FeCsSiO4 (Pmc2_1), temperature: 300
functional: Boltzmann equation in PET-OMat, on a structure that the potential relaxed and DFT didn't
MLIP-BTE average phonon linewidth normalized by frequency at 300 K: 3.60 %
coherence (tunnelling) conductivity normalised to total κ_L at 300 K (BTE, MLIP force constants): 26.00 %
proportion of heat-carrying phonon scattering due to 4-phonon interactions at 300 K (Peierls-Boltzmann equation, machine-learning force field): 17.0 %
phonon mean free path at 50% cumulative lattice thermal conductivity at 300 K (BTE, machine-learning potential): 3.4 nm

GaTe2O4F3 (C2/c)
functional: G₀W₀@r²SCAN (with r²SCAN's spin-orbit coupling added)
calculated minimum direct band gap (G0W0+SOC): 6.28 eV
lowest direct bandgap relative to the fundamental bandgap (one-shot GW with spin-orbit interaction): 0.00 eV